DFT results

compound	space group	case	theory	result
C$_6$Ti$_5$Zr	P$\bar{3}$m1	-	optB88-vdW	N(E) within ~0.4 eV of E$_F$ 0.166 states/eV per atom
Cr$_2$FeGaN	P4/mmm	neutral iron vacancy, 30-atom cell	r²SCAN+rVV10	N(E) within ~0.4 eV of E$_F$ 0.626 states/eV per atom; spin polarisation near the Fermi level -3.69 %; net spin magnetization integrated over the cell 40.39 μB; largest atomic spin magnetic moment 2.414 μB
Al$_3$CoIrRh	P4mm	-	PBEsol	N(E) within ~0.4 eV of E$_F$ 0.297 states/eV per atom; spin polarisation near the Fermi level 9.31 %; largest atomic spin magnetic moment 0.315 μB
Ir$_2$Pt	P$\bar{3}$m1	nickel atom occupying a platinum lattice site, 1 in 9	vdW-DF2	N(E) within ~0.4 eV of E$_F$ 1.198 states/eV per atom
FeMn$_3$Ni$_6$Pt$_2$	Pmm2	zinc atom occupying a manganese lattice site (next to 1 Fe, 8 Ni and 3 Pt), 1 in 6	r2SCAN	N(E) within ~0.4 eV of E$_F$ 0.575 states/eV per atom; spin polarisation near the Fermi level -27.70 %; net spin magnetization integrated over the cell 33.02 μB; largest atomic spin magnetic moment 3.706 μB
Ge$_2$P$_2$Sr	R$\bar{3}$m	carbon atom occupying a phosphorus lattice site, 1 in 14	optB88-vdW	N(E) within ~0.4 eV of E$_F$ 0.111 states/eV per atom
Al$_2$C$_2$Ti$_3$V	P$\bar{3}$m1	phosphorus atom occupying a carbon lattice site (site 3 of 3), 8.33% P	PBEsol	N(E) within ~0.4 eV of E$_F$ 0.485 states/eV per atom
MgNiSc$_2$	P4/mmm	silver atom occupying a magnesium lattice site, 1 in 8	r2SCAN	N(E) within ~0.4 eV of E$_F$ 0.714 states/eV per atom